Simulation summary

According to PBEsol on HSE06 geometries, the Hg_{Al} defect in wurtzite aluminum nitride (No. 186) (charge 0, spin 1/2, about C3v symmetry, nucleus: N with 3 Al at 1.83 to 1.87 Å and 1 Hg at 2.16 Å, 3.54 Å from the atom with the most spin, mean of 3 alike) has a ¹⁴N isotropic hyperfine coupling constant of 0.67 MHz, a nitrogen-14 anisotropic hyperfine parameter (A∥ − a)/2 of 3.05 MHz, a ¹⁴N quadrupole coupling constant e²qQ/h of 1.96 MHz and a Voronoi atomic spin population ρ of 0.060 electrons.